According to PET-OMat-S (machine-learned potential), the (11-20) surface plane of vanadium monoselenide (VSe) [P6_3/mmc] (5.5 Å film) (remark: not the ground state) has a surface energy of 0.75 J/m2.